First-principles data

We ran MACE-MPA-0 (machine-learned potential) on Hf5TaC4 [P-3m1] (remark: without LO-TO splitting) and found that its maximum zone-center phonon frequency (no LO-TO splitting) is 607 cm⁻¹.
Experiment gives CoSi2 (Fm-3m) a formation enthalpy of -24.6 kcal/mol (298 K). We ran DFT-LDA on cobalt disilicide [#139] and found that its E_f is -0.24 eV/atom.
We ran GGA-PBE on Ca2OI2 [#65] and found that its calculated electronic band gap is 1.86 eV.
We ran SevenNet-0 (machine-learned potential) on In5AlP6 [#6] ((001) in-plane biaxial strain of +0.5%) and found that its strain energy is 0.445 meV per atom and its half-trace of the in-plane stress tensor (compression negative) is 0.556 GPa.